pristine NiSi(010) in the Pnma setting with b as the smallest lattice parameter, surface Si atom (bonded to 4 Ni and Si, and to C and B of the adsorbate; level with the adsorbate-free surface's top heavy atom) beside intact adsorbed BMe3, θ = 0.89 nm⁻²; r²SCAN ΔSCF on r²SCAN+rVV10 geometries (remark: its lab check passed, but had no case like this; the thin slab distorts; the surface is metastable, as it has a lower form); BE(Si 2p3/2) relative to the Fermi edge with single-line experimental calibration: 100.07 eV; Si 2p3/2 chemical shift referenced to the substrate's own Si 2p3/2 line: 0.50 eV; Si 2p3/2 initial-state shift vs. the substrate line: 0.44 eV; Si 2p3/2 final-state shift vs. the substrate line: 0.06 eV
Ge(100)-(2×1), with one OH and one H on each dimer, and every OH on the same side of the row, Si atom (in Cl3Si; bonded to 3 Cl, and to O of the surface) of the adsorbed product of the step O-H* + SiCl4 → O-SiCl3* + HCl, coverage 0.78 per nm²; r²SCAN ΔSCF on r²SCAN+rVV10 geometries (remark: its lab check passed, but had no case like this; the product may have lower forms); Si 2p3/2 core ionization energy (relative to the vacuum level of the surface with no adsorbate, calibrated using one experimental peak): 108.14 eV
clean Si$_{0.5}$Ge$_{0.5}$(100)-p(2×2) with buckled dimers, surface Si atom (bonded to 3 Ge, and to O of the adsorbate; 1.6 Å below the adsorbate-free surface's top heavy atom) beside reacted N2O (split into N2 (with no bond to the surface) and O (on Si)), θ = 0.82 nm⁻²; HSE06 ΔSCF on r²SCAN+rVV10 geometries (remark: one random arrangement of the alloy; other products may be lower); Si 2p3/2 core ionization energy (relative to the vacuum level of the surface with no adsorbate, calibrated using one experimental peak): 104.95 eV; Si 2p3/2 chemical shift referenced to the substrate's own Si 2p3/2 line: 0.73 eV
β-Si$_{3}$N$_{4}$ (0001) surface without adsorbates, Si atom (in Cl3Si; bonded to 3 Cl, and to Si of the surface) of the adsorbed product of the step SiCl3* → SiCl2* + Cl* (earlier: Si2Cl6 dissociates at its bond to SiCl3; SiCl3 = trichlorosilyl), θ = 0.67 nm⁻²; r²SCAN ΔSCF on r²SCAN+rVV10 geometries (remark: its lab check passed, but had no case like this; the surface is metastable, as it has a lower form; the product may have lower forms); Si 2p3/2 core ionization energy (relative to the vacuum level of the surface with no adsorbate, calibrated using one experimental peak): 107.57 eV; Si 2p3/2 chemical shift referenced to the substrate's own Si 2p3/2 line: 0.76 eV; Si 2p3/2 initial-state shift vs. the substrate line: 0.90 eV; Si 2p3/2 final-state shift vs. the substrate line: -0.14 eV
bare monoclinic HfO2(001), Si atom (in C4H13N2Si; bonded to H and 2 N, and to O of the surface) of reacted SiH(NMe2)3 (split into C4H13N2Si (on Hf and O) and C2H6N (on Hf)), coverage 0.95 per nm²; HSE06 ΔSCF on r²SCAN+rVV10 geometries (remark: its lab check passed, but had no case like this; the surface is metastable, as it has a lower form; other products may be lower); Si 2p3/2 core ionization energy (relative to the vacuum level of the surface with no adsorbate, calibrated using one experimental peak): 106.79 eV
clean Si(111)(2×2), adatom–rest-atom model, surface Si atom (bonded to 3 Si; 1.1 Å below the adsorbate-free surface's top heavy atom) beside intact adsorbed acetic acid, θ = 0.65 nm⁻²; HSE06 ΔSCF on r²SCAN+rVV10 geometries (remark: the real surface's full reconstruction is left out; at best metastable, as a reacted form is lower; a bond of the surface opens); Si 2p3/2 core ionization energy (relative to the vacuum level of the surface with no adsorbate, calibrated using one experimental peak): 103.25 eV; Si 2p3/2 chemical shift referenced to the substrate's own Si 2p3/2 line: -0.85 eV